{"compound": "monoclinic HfO2", "space_group": "P21/c", "system": "Ta on Hf's site next to interstitial N, charge -3, spin 1/2, about C1 symmetry", "method": "DD-PBE0 on HSE06 geometries", "combined contribution of all hafnium atoms to the net spin magnetisation [electrons]": 0.10, "combined contribution of all nitrogen atoms to the net spin magnetisation [electrons]": 0.03, "combined contribution of all oxygen atoms to the net spin magnetisation [electrons]": 0.21, "combined contribution of all tantalum atoms to the net spin magnetisation [electrons]": 0.65}